First-principles data

1. Gd₂Tl (space group P6₃/mmc, No. 194): r2SCAN incompressibility 54 GPa
2. Ca2PtGe2 (space group C2/m): r2SCAN Pt 5d orbital occupancy per atom 9.1, EF-referenced center of mass of the occupied Pt 5d partial DOS -3.46 eV, Ge 4s orbital occupancy per atom 1.6, EF-referenced center of mass of the occupied Ge 4s partial DOS -8.45 eV, Ge 4p orbital occupancy per atom 3.4, EF-referenced center of mass of the occupied Ge 4p partial DOS -2.50 eV
3. Y₂IrZnC (space group P4/mmm, No. 123): r2SCAN Vzz(Y) -13.5 ×10²¹ V/m², ηQ(Y) 0.76, Vzz(Zn) -3.57 ×10²¹ V/m², ηQ(Zn) 0.00, Zn quadrupolar coupling constant CQ (absolute value) 10.5 MHz, highest Zn NQR frequency 3.16 MHz
4. CeMo₂O₈ (space group P3̄m1, No. 164): r2SCAN+rVV10 V/N 15 Å³ per atom
5. hexagonal BaTiO3 (space group P63/mmc): r2SCAN K/G 1.82, longitudinal speed of sound 6.78 km/s, S-wave velocity VS 3.82 km/s, mean sound velocity vm 4.25 km/s, Debye temperature (ΘD) 535 K, lower limit of lattice thermal conductivity 1.4 W/m-K; vs expt.: BaTiO3 (P4mm): longitudinal speed of sound = 5.5 km/s (sample density 5.6 g/cm3), transverse speed of sound = 3.03 km/s (293 K, sample density 5.5 g/cm3)
6. Cs(H₃PO₄)(H₂PO₄) (space group P2₁/c, No. 14): r2SCAN + SOC valence-band spin splitting Δv 0.00 meV, linear spin-splitting coefficient for holes 0.00 eV Å, conduction-band spin splitting 0.00 meV, conduction-band spin-splitting coefficient α 0.00 eV Å
7. TaNb₆W₅ (space group Immm, No. 71): r2SCAN NN Nb–W separation 2.79 Å, NN Ta–Nb separation 2.82 Å
8. Ni₂(O₃)(SO₄) (space group Pmn2₁, No. 31): r2SCAN+U first-order pressure coefficient of the electronic gap 30.9 meV/GPa, theoretical bandgap volume deformation potential αV -2.89 eV, theoretical aV (lowest direct gap) -3.48 eV, normalized volume derivative of the magnetic moment, (V/M)(dM/dV) 0.07, bulk modulus (K) 93.7 GPa